Ti10TaNb (space group C2/m, no. 12), +3.6% biaxial strain in the (001) plane, other dimensions held by r²SCAN -> mean NN distance 2.951 angstrom, minimum first-shell distance around Ta 2.971 angstrom, longest Ta–X distance (X = first-shell neighbor) 2.996 angstrom